Simulation summary

According to HISS, cubic Cs2LiTlCl6 (#225) (+0.5% (001) biaxial strain) has a calculated smallest direct gap of 3.410 eV.
At the MACE-MPA-0 (machine-learned potential) level, hexagonal Mg2CaBN3 (#194) ((0001) plane strained biaxially by -1.5%, remaining dimensions unchanged) shows a lowest optical phonon at the zone centre (negative if imaginary) of 59.92 cm⁻¹.